With r2SCAN+rVV10, we obtain for a free-standing HfO2 slab (parent phase: tetragonal P42/nmc, orientation: (110), cation layers: 4) (bare slab constrained to its own symmetry, lateral cell dimensions optimized, areas based on the original cut, indices in the 3.6 × 3.6 × 5.2 Å basis) (remark: not checked against measurements; keeps its phase only while its symmetry is held) an effective coordination number (ECN) in cation layer 1 from the surface, top and bottom averaged of 5.1 and an effective coordination number (ECN) in cation layer 2 from the surface, top and bottom averaged of 6.6. Calculations on an unsupported 3-cation-layer (001) slab cleaved from ferroelectric o-ZrO2 (Pca21) (spontaneous polarization along c, (1×2) supercell, 1 O²⁻/53 Å² shifted from the − face to the + face) with r2SCAN+rVV10 (remark: not checked against measurements; it may have no barrier to the lower form; only metastable) yield an effective coordination number CN_eff for cation plane 1, starting from the surface with positive polarization charge of 4.7, an effective coordination number CN_eff for cation plane 2, starting from the surface with positive polarization charge of 6.5 and an effective coordination number CN_eff for cation plane 3, starting from the surface with positive polarization charge of 5.0.